[r²SCAN+rVV10] HfGeTe3 (space group Pnma): 5d-projected electron count per Hf site in the occupied bands = 2.8, 4s-projected electron count per Ge site in the occupied bands = 1.9, occupied Ge 4s band center relative to the valence band maximum = -7.44 eV, 4p-projected electron count per Ge site in the occupied bands = 2.1, 5s-projected electron count per Te site in the occupied bands = 1.8, occupied Te 5s band center relative to the valence band maximum = -11.25 eV
[DFT-r2SCAN] monoclinic CuPd5Ge (space group C2/c): 4d-projected electron count per Pd site in the occupied bands = 9.4, normalized first moment of the occupied Pd 4d projected density of states about E_F = -2.73 eV, 3d-projected electron count per Cu site in the occupied bands = 9.8, normalized first moment of the occupied Cu 3d projected density of states about E_F = -2.33 eV, 4s-projected electron count per Ge site in the occupied bands = 1.3, normalized first moment of the occupied Ge 4s projected density of states about E_F = -9.75 eV